DFT results

1. phospham (PN2H) in P212121, No. 19: DFT-r2SCAN shear modulus of elasticity 62.1 GPa, tensile modulus 143 GPa, ν 0.15, ρ 2.57 g/cm³, bulk modulus −V(∂P/∂V) 61.8 GPa, universal anisotropic index 1.3
2. IrCr5 in P4/mmm, No. 123: DFT-r2SCAN shear modulus of elasticity 111 GPa, tensile modulus 257 GPa, ν 0.16, ρ 9.51 g/cm³, bulk modulus −V(∂P/∂V) 125 GPa, universal anisotropic index 0.06
3. AuBa4Sb2 in R-3m, No. 166: r2SCAN+rVV10 shear modulus of elasticity 12.8 GPa, tensile modulus 33.8 GPa, ν 0.32, ρ 5.93 g/cm³, bulk modulus −V(∂P/∂V) 31.0 GPa, universal anisotropic index 0.13
4. NiWSrP2 in I-4m2, No. 119: DFT-r2SCAN shear modulus of elasticity 40.5 GPa, tensile modulus 105 GPa, ν 0.30, ρ 6.99 g/cm³, bulk modulus −V(∂P/∂V) 85.6 GPa, universal anisotropic index 1.3